First-principles data

Pd₈InB [R-3], (2-1-13) surface plane; r²SCAN; specific surface energy: 1.5 J m-2
Hf3Pd2CuInSn2 [P3m1], (10-12) surface; r²SCAN (remark: may be polar); specific surface energy: 1.8 J m-2
Hf₂ZrTa₂Fe₂Os₅Ir₃Al₅ [C2], (21-1) surface plane, NM calculation; r²SCAN (remark: may be polar); specific surface energy: 3.0 J m-2
BiTi₆S₁₃Cl [R3], (0001) surface plane; r2SCAN+rVV10; specific surface energy: 0.2 J m-2